Crystal & Symmetry & Case & Method & Result \\
\hline
titanium monoaluminide (TiAl) & P4/mmm, No. 123 & suspended 1.27 nm diameter [001]-oriented nanowire, 4-atom-cell indexing, 32-atom axial period of stoichiometry Al$_{16}$Ti$_{16}$ & PBEsol on rescaled r2SCAN geometries & largest local magnetic moment on any atom 0.96 Bohr magnetons; minimum atomic magnetic moment m$_{min}$ (negative when opposite to the largest moment) -0.16 Bohr magnetons; sum of local magnetic moments per 32-atom cell 5.34 Bohr magnetons \\
ordered AlSb$_{0.125}$As$_{0.875}$ & F$\bar{4}$3m, No. 216 & interstitial zinc, ordered phase of the alloy & HSE06 & shortest Zn–As bond length, q = +2 2.50 Å; shortest Zn–Al bond length, q = +1 2.61 Å; shortest Zn–Al bond length, q = 0 2.58 Å \\